r2SCAN+rVV10//rev-vdW-DF2 predicts that COOH on CO-precovered Ir(111) (7.8 CO/nm²) (1.03 nm² cell) (remark: the same calculation in rev-vdW-DF2 missed its lab check on clean surfaces; the layer rearranges into a higher form than its reference, and a lower one may exist) has a formation energy (against H2O(g), CH4(g) and H2(g)) of 1.51 eV and a change in adsorption energy from the clean surface (positive if weaker) of 0.46 eV.

RPBE//rev-vdW-DF2 gives CH3O coadsorbed with acac on Rh(111) (acac preadsorbed at 1.9 nm⁻²) (1.57 nm² cell, acac: acetylacetonate) (remark: the same calculation in rev-vdW-DF2 missed its lab check on clean surfaces) a formation energy (against CH4(g), H2O(g) and H2(g)) of 1.76 eV.